We ran DD-PBE0 on HSE06 geometries on Ruᵢ in sapphire (Al₂O₃) (charge 0, spin 1, about S6 symmetry, nucleus: Al with 6 O at 1.84 to 1.98 Å, 3.69 Å from the atom with the most spin, mean of 6 alike) (remark: the ground state is unsure; the isotropic part lacks core polarization) and found that its a_iso(²⁷Al) is 2.88 MHz and its axial part b of the aluminum-27 hyperfine interaction (A∥ = A_iso + 2b) is 0.48 MHz.
When the Li(Al)–B(Al) complex in w-AlN (charge -1, spin 1/2, about C1 symmetry, nucleus: Al with 4 N at 1.87 to 1.95 Å, 1.95 Å from the atom with the most spin) is calculated with DFT-HSE06 (remark: the isotropic part lacks core polarization), the a_iso(²⁷Al) is -26.1 MHz and the axial part b of the aluminum-27 hyperfine interaction (A∥ = A_iso + 2b) is 0.82 MHz.